Simulation summary

## ordered Hf0.25Zr0.5Ti0.25SO in #5
SCAN results
remark: doubtful: it includes the strain energy of another functional's geometry
ΔH_mix relative to HfZr2TiO8 (C222) and HfZr2TiS8 (C222): 200.6 meV per atom